formula	symmetry	system	functional	remark	result
CuIn4AlTe8	P-42m	-	DFT-r2SCAN	doubtful	effective mass of electrons 0.13 m₀
NbAuZn	Cmcm	-	MACE-MPA-0 (machine-learned potential)	doubtful: it relaxed to a cell whose proportions differ from the given one's by over 8%	lowest q = 0 optical phonon frequency ν_opt (minus sign if imaginary) -35.94 cm^-1
HfPt2SSe5	P3m1	-	rVV10	-	lowest q = 0 optical phonon frequency ν_opt (minus sign if imaginary) 22.22 cm^-1
CaMn₂O₅	Pmmn	-	DFT-PBEsol	without LO-TO splitting	top zone-centre optical mode 776 cm^-1
Cd₄SSe₃	R3m	(0001) in-plane biaxial strain of -2%	DFT-r2SCAN	-	lowest q = 0 optical phonon frequency ν_opt (minus sign if imaginary) 26.31 cm^-1
Sr₂SbBr	P4/mmm	-	DFT-r2SCAN	-	formation energy -1.73 eV per atom
Bi₂S₂BrI	Pmm2	-	SCAN+rVV10	-	volume per atom 32.7 Å³ per atom
LaAg₅	P6/mmm	-	r2SCAN+D3(BJ)	-	formation energy -0.15 eV per atom